Simulation summary

| formula | space group | case | theory | remark | surface energy per unit area [J/m²] |
|---|---|---|---|---|---|
| CaGe3Rh (110) surface | #223 | - | GGA-PBEsol | perhaps lowered by a distortion | 1.0 |
| La2NiCu2 | Cmcm | (010) surface, no spin | r²SCAN | - | 0.6 |
| AsCa3LaSe3 (100) surface | #217 | - | r²SCAN+rVV10 | - | 0.6 |
| B2Eu3O6 (11-1) surface | #15 | - | r²SCAN | - | 0.8 |
| GeO3Tl2 (100) surface | #2 | - | r²SCAN | - | 0.2 |
| La3Ni2RhZn3 | P-62m | (10-10) surface, no spin | r²SCAN | - | 1.1 |
| C4HfTi2W (20-23) surface | #194 | - | r²SCAN | - | 3.0 |
| MgS6SnTa (0001) surface | #149 | - | r²SCAN | - | 0.0 |
| Co3GeSi2 (10-10) surface | #191 | without spin polarization | r²SCAN | - | 1.9 |
| BaHf2O6Pb (110) surface | #225 | - | r²SCAN | - | 1.3 |
| AlCu4Ga3Te8 (110) surface | #81 | - | r²SCAN+rVV10 | - | 0.6 |
| Ag2CuS4Sb (101) surface | #121 | - | r²SCAN | - | 0.3 |
| FIn2NSr6 (101) surface | #139 | - | r²SCAN | - | 0.6 |
| Cs8N22O2 (10-1) surface | #7 | - | r²SCAN | - | 0.2 |
| Al2Fe3Si3 (001) surface | #118 | - | r²SCAN | - | 2.1 |
| Pt2Ta (015) surface | #71 | - | r²SCAN | - | 2.5 |
| Sc3V7C8 | I4/m | (110) surface | r²SCAN | - | 2.2 |
| L10 PtZn (101) surface | - | - | GGA-PBEsol | - | 1.6 |
| BiKMg (001) surface | #129 | - | r²SCAN | - | 0.1 |
| AlCl4In (011) surface | #62 | - | r²SCAN | - | 0.1 |
| H6Na8O8 (010) surface | #2 | - | r²SCAN+rVV10 | - | 0.4 |
| BPd39Sc7SiSn8 (110) surface | #44 | - | r²SCAN | - | 1.3 |
| PtSiTh (101) surface | #109 | - | r²SCAN | - | 1.7 |
| GdO6Rb3Sc2 (103) surface | #122 | - | r²SCAN | - | 0.8 |